Simulation summary

Calculations on CsMg4Bi3 (P4/mmm) with r2SCAN meta-GGA yield a hole mass (harmonic mean over directions) of 0.724 m_e.
Calculations on Mg4Zn4S5Se3 (R3m) with r2SCAN meta-GGA yield a hole mass (harmonic mean over directions) of 0.490 m_e.
With mBJ, we obtain for CdMg3O4 (Cmmm) (remark: doubtful) a hole mass (harmonic mean over directions) of 1.536 m_e.
Calculations on magnesium cyanamide (MgCN2) (R-3m) (at 4 GPa) with r2SCAN meta-GGA yield a hole mass (harmonic mean over directions) of 1.125 m_e.
Calculations on Cs2LiIrBr6 (P-3m1) with DFT (PBEsol) (remark: doubtful) yield a hole mass (harmonic mean over directions) of 2.103 m_e.
Calculations on Mg2CuGaSe4 (I-42m) with r2SCAN meta-GGA yield a hole mass (harmonic mean over directions) of 0.650 m_e.
Calculations on Cu2CdSiTeS3 (Cm) with DFT (PBEsol) (remark: doubtful) yield a hole mass (harmonic mean over directions) of 0.716 m_e.
Calculations on Al4As3Sb (P-4m2) with r2SCAN+SOC yield a hole mass (harmonic mean over directions) of 0.247 m_e.